Simulation summary

- Cs2 F2 O2 Ti1 [Imm2]: r2SCAN+rVV10 atomic volume 18.5 A^3/atom
- F2 O3 Rb6 Te2 [R3m]: r2SCAN density ρ 3.93 g/cm^3, energy relative to competing phases 29 meV/atom, cohesive energy 3.38 eV per atom
- Ir1 Li2 Sn1 [F$\bar{4}$3m]: r2SCAN atomic volume 15.2 A^3/atom
- Cl1 In1 Sb2 Se4 [C2/m]: r2SCAN+rVV10 with independent particles and HSE06's gap, at long wavelengths IPA birefringence Δn(0) in the static limit 0.352, static refractive index in the independent-particle approximation 3.31